First-principles data

a (100)-oriented ordered ZnTe₀.₇₅Se₀.₂₅ surface [#215] (outermost layer half a plane of Zn, subsurface TeSe and, on the other side, outermost layer half a plane of Zn, subsurface 2 Te) was studied in r2SCAN+rVV10, where its surface energy γ̄ (mean of top and bottom surfaces) equals 0.58 J m-2 and its mean tensile surface stress τ (in-plane average) equals -0.1 N/m. a (100)-oriented C15 HfCo₂ surface [#227] (outermost layer Hf, subsurface 2 Co and, on the other side, outermost layer 2 Co, subsurface Hf) was studied in r²SCAN, where its surface energy γ̄ (mean of top and bottom surfaces) equals 2.64 J m-2 and its mean tensile surface stress τ (in-plane average) equals 1.9 N/m. Within r²SCAN, a (11-21)-oriented HoPtIn surface [#189] (outermost layer 2 Pt, subsurface 2 Ho and, on the other side, outermost layer PtIn, subsurface Ho) is found to have a surface energy γ̄ (mean of top and bottom surfaces) of 1.19 J m-2 and a mean tensile surface stress τ (in-plane average) of 1.4 N/m. Within r²SCAN, a (001)-oriented Pd₇Se₂ surface [#14] (outermost layer half a plane of Pd, subsurface Pd and Se and, on the other side, outermost layer half a plane of Pd, subsurface Pd) is found to have a surface energy γ̄ (mean of top and bottom surfaces) of 1.07 J m-2 and a mean tensile surface stress τ (in-plane average) of 2.4 N/m.